Simulation summary

DFT-r2SCAN predicts that tetragonal PtPdTm2P2 (P-4m2) has a formation energy from the elements of -1.1 eV per atom.
DFT-PBEsol gives trigonal Pu2O2Te (P-3m1) a maximum local spin moment of 4.231 μB.